formula, system, method, remark, "calculated bandgap from the top of the filled bands to the bottom of the empty bands in the doped cell, on the sampled k-mesh [eV]"
Ge (Fd-3m) with Ti on 1.56% of the Ge sites (6.8×10²⁰ cm⁻³), "periodic array of neutral dopants, at the undoped r2SCAN lattice, no spin-orbit coupling, conduction band edge taken at L", HSE06 on r2SCAN geometries, not checked against measurements; other states lie between the host-like edges, 0.862
In2O3 (Ia-3) at a substitutional Pb doping level of 1.9×10²¹/cm³ (6.25% of In positions), "dopants: neutral and periodic, site neighbors: 6 O, lattice: undoped r2SCAN, site symmetry: 2, SOC: off", HSE06 on r2SCAN geometries, "not checked against measurements; another form is close in energy, and other methods may prefer it; a negative gap means that bands overlap; its carriers are neither clearly free nor bound", -0.492
"Ge-doped γ-InSe (space group R3m), 3.12% Ge on the In sublattice, 5.3×10²⁰ cm⁻³", "bulk, neutral dopants in a periodic supercell, site with 3 Se and 1 In neighbors above the layer midplane (along z), pristine r2SCAN+rVV10 lattice constants, 3m site symmetry, SOC neglected", TASK on r2SCAN+rVV10 geometries, "not checked against measurements; another form is close in energy, and other methods may prefer it", 0.245